Computed values

[DFT-HSE06] silicon (Si), point defect Tc_i, charge -1, spin 1, about Td symmetry (remark: sensitive to the k-mesh): net spin on all the Si atoms = 1.03 electrons, net spin on all the Tc atoms = 0.97 electrons